Simulation summary

## amorphous-phase InGaZnO$_{4}$, O atom (bonded to 3 In; 3.09 Å from the defect) at interstitial H (charge +1; as a hydroxyl; nearest metals Ga at 2.5 Å, Zn at 2.6 Å, Zn at 2.7 Å, In at 2.7 Å and Zn at 3.1 Å)
DFT-r2SCAN results
remark: such values missed their lab check; a learned potential made the glass
electric quadrupole coupling constant C_Q of the O-17 nucleus: 4.44 MHz
EFG asymmetry parameter η: 0.37

## amorphous phase of In-Ga-Zn-O with 2:1:1 cation stoichiometry, O atom (bonded to 1 In and 2 Ga at 1.85 to 2.14 Å), quenched sample no. 6, free of defects
HSE06 on r²SCAN geometries results
remark: such values missed their lab check; a learned potential made the glass
electric quadrupole coupling constant C_Q of the O-17 nucleus: 5.25 MHz

## amorphous In-Ga-Zn oxide (In:Ga:Zn = 2:1:3), O atom (bonded to 1 In and 2 Zn; 4.00 Å from the defect) at an O vacancy holding one H (charge -1; as H on metal; the missing O was bonded to 1 In, 2 Ga and 1 Zn; nearest metals Ga at 1.3 Å, In at 1.7 Å, Zn at 2.7 Å, Ga at 3.1 Å and Zn at 3.3 Å)
DFT-r2SCAN results
remark: such values missed their lab check; a learned potential made the glass; metals trap two of the electrons, and in HSE06 such forms are almost never as stable as charge +1
electric quadrupole coupling constant C_Q of the O-17 nucleus: 5.12 MHz
EFG asymmetry parameter η: 0.34

## amorphous In-Ga-Zn oxide (In:Ga:Zn = 5:1:3), O atom (bonded to 2 In and 2 Zn at 1.98 to 2.20 Å), defect-free, quenched sample 1
DFT-r2SCAN results
remark: such values missed their lab check; a learned potential made the glass
electric quadrupole coupling constant C_Q of the O-17 nucleus: 2.43 MHz
EFG asymmetry parameter η: 0.64

## amorphous phase of In-Ga-Zn-O with 1:1:4 cation stoichiometry, O atom (bonded to 2 In, 1 Ga and 1 Zn; 2.82 Å from the defect) at interstitial H (charge +1; as a hydroxyl; nearest metals Ga at 2.4 Å, Zn at 2.6 Å, In at 2.6 Å, Ga at 3.1 Å and Ga at 3.5 Å)
HSE06 on r²SCAN geometries results
remark: such values missed their lab check; a learned potential made the glass
electric quadrupole coupling constant C_Q of the O-17 nucleus: 3.52 MHz

## amorphous phase of In-Ga-Zn-O with 4:1:1 cation stoichiometry, O atom (bonded to 4 In; 3.40 Å from the defect) at an O vacancy (charge 0; the missing O was bonded to 4 In; nearest metals In at 1.6 Å, In at 2.0 Å, In at 2.2 Å, In at 2.6 Å and Ga at 3.7 Å)
HSE06 on r²SCAN geometries results
remark: such values missed their lab check; a learned potential made the glass; it may ionize in a larger cell
electric quadrupole coupling constant C_Q of the O-17 nucleus: -2.87 MHz

## a-GaZnO (Ga:Zn = 1:1), O atom (bonded to 2 Ga and 1 Zn; to 2 Ga and 2 Zn without the defect; 3.19 Å from the defect) at interstitial H (charge -1; as a hydroxyl; nearest metals Ga at 2.5 Å, Ga at 2.5 Å, Zn at 2.5 Å, Zn at 2.6 Å and Zn at 2.8 Å)
DFT-r2SCAN results
remark: such values missed their lab check; a learned potential made the glass; metals trap two of the electrons, and in HSE06 such forms are almost never as stable as charge +1
electric quadrupole coupling constant C_Q of the O-17 nucleus: 4.68 MHz
EFG asymmetry parameter η: 0.89

## a-InZnO (In:Zn = 2:1), O atom (bonded to 3 In and 1 Zn at 1.95 to 2.55 Å), quenched sample no. 2, free of defects
HSE06 on r²SCAN geometries results
remark: such values missed their lab check; a learned potential made the glass
electric quadrupole coupling constant C_Q of the O-17 nucleus: 2.63 MHz

## amorphous phase of In-Ga-Zn-O with 1:3:2 cation stoichiometry, O atom (bonded to 1 In, 1 Ga and 1 Zn; to 1 In, 1 Ga and 2 Zn without the defect; 2.56 Å from the defect) at an O vacancy (charge 0; the missing O was bonded to 2 In, 1 Ga and 1 Zn; nearest metals In at 1.8 Å, In at 1.9 Å, Ga at 2.2 Å, Zn at 2.5 Å and Ga at 3.6 Å)
DFT-r2SCAN results
remark: such values missed their lab check; a learned potential made the glass
electric quadrupole coupling constant C_Q of the O-17 nucleus: 3.43 MHz
EFG asymmetry parameter η: 0.72

## a-InGaO (In:Ga = 1:1), O atom (bonded to 1 In and 2 Ga; 2.71 Å from the defect) at an O vacancy (charge +2; the missing O was bonded to 2 In and 1 Ga; nearest metals In at 2.1 Å, Ga at 2.5 Å, In at 2.6 Å, In at 3.2 Å and In at 3.3 Å)
DFT-r2SCAN results
remark: such values missed their lab check; a learned potential made the glass; includes a lasting rearrangement of the glass
electric quadrupole coupling constant C_Q of the O-17 nucleus: 4.98 MHz
EFG asymmetry parameter η: 0.20

## amorphous phase of In-Ga-Zn-O with 2:2:1 cation stoichiometry, O atom (bonded to 3 In at 2.13 to 2.29 Å), quenched sample no. 8, free of defects
LAK on r²SCAN geometries results
remark: such values missed their lab check; a learned potential made the glass
electric quadrupole coupling constant C_Q of the O-17 nucleus: 3.75 MHz

## amorphous phase of In-Ga-Zn-O with 3:2:1 cation stoichiometry, O atom (bonded to 2 In, 1 Ga and 1 Zn at 1.87 to 2.27 Å), quenched sample no. 2, free of defects
DFT-r2SCAN results
remark: such values missed their lab check; a learned potential made the glass
electric quadrupole coupling constant C_Q of the O-17 nucleus: -1.57 MHz
EFG asymmetry parameter η: 0.79